According to rev-vdW-DF2, HF adsorbed on Al/Ru-terminated RuAl(110) has a F–H bond distance in the adsorbate of 0.96 Å.